Q: What does r²SCAN+rVV10 give for SrAg2SnSe3S (P1)?
A: The single-crystal elastic constant C24 is -2.3 GPa, the single-crystal elastic constant C25 is 1.6 GPa, the single-crystal elastic constant C26 is 9.0 GPa, the single-crystal elastic constant C34 is -2.0 GPa, the single-crystal elastic constant C35 is -3.0 GPa and the single-crystal elastic constant C36 is 3.9 GPa.

Task: estimate the r²SCAN+U+rVV10 result for rhombohedral CrCl₃.
Answer: conduction-band effective mass 5.90 m0

Task: estimate the r²SCAN+rVV10 shifted to the HSE06 gap result for RbAg₃Br₄ (I4̄2m).
Answer: static refractive index n(0) 2.00, optical dielectric constant 4.01, index of refraction n for 589 nm light 2.09, zero-frequency electronic birefringence Δn(0) 0.189, optical birefringence at 589 nm 0.225 and lowest photon energy with direct absorption coefficient α_dir ≥ 1 μm⁻¹ 2.86 eV

Q: What does r2SCAN give for Ba₂LuCu₃O₇ (Pmmm)?
A: The single-crystal elastic constant C44 is 55.9 GPa, the single-crystal elastic constant C55 is 46.3 GPa and the single-crystal elastic constant C66 is 101 GPa.

Task: estimate the r2SCAN result for K₃Ho₂YO₆ (C2/m).
Answer: d_NN(Ho–O) 2.29 Å, d_NN(Y–O) 2.30 Å and d_NN(K–O) 2.77 Å

Task: estimate the r²SCAN+rVV10 result for CaLaSbTe (R3m).
Answer: average QTAIM atomic volume of Ca 15.2 Å3, average QTAIM atomic volume of La 24.1 Å3, average QTAIM atomic volume of Sb 47.9 Å3 and average QTAIM atomic volume of Te 47.9 Å3

Task: estimate the r2SCAN result for Ta₂Si₂O₈(SO₄) (Cc).
Answer: electric field gradient (EFG) V_zz at sulfur nuclei -1.89 ×10²¹ V/m², EFG asymmetry parameter η at the S site 0.46, size of the S NMR quadrupolar coupling C_Q 3.17 MHz and highest pure quadrupole resonance frequency of sulfur 1.64 MHz

Task: estimate the r2SCAN result for TaOIBrCl (C2/m).
Answer: band gap E_g neglecting spin-orbit coupling (r2SCAN) 1.77 eV

Q: What does r²SCAN+U+rVV10 give for FeSb₂F₈ (P1̄)?
A: The single-crystal elastic constant C44 is 34.7 GPa, the single-crystal elastic constant C55 is 18.0 GPa, the single-crystal elastic constant C66 is 21.0 GPa, the single-crystal elastic constant C14 is 5.5 GPa, the single-crystal elastic constant C15 is 6.4 GPa and the single-crystal elastic constant C16 is 1.6 GPa.

Task: estimate the r²SCAN+U result for double perovskite Ca₂MnReO₆.
Answer: B/G 2.15, P-wave velocity V_P 6.26 km s⁻¹, shear sound velocity 3.35 km s⁻¹, average sound velocity 3.75 km s⁻¹, Debye temp. 489 K and minimum lattice thermal conductivity 1.4 W/m-K

Task: estimate the r2SCAN result for Y3ScP4 (Cmmm).
Answer: bare Drude plasma energy 1.89 eV, ħω of the lowest plasmon 0.51 eV, extent of the optically clear region above the plasmon energy 0.28 eV, solar absorptance of an opaque sample 62 %, visible transmittance T_vis at a film thickness of 10 nm 38 % and width of the hyperbolic region 0.00 eV

Task: estimate the r2SCAN result for ScZrGa (P6₃/mmc).
Answer: ΔE_f -0.50 eV per atom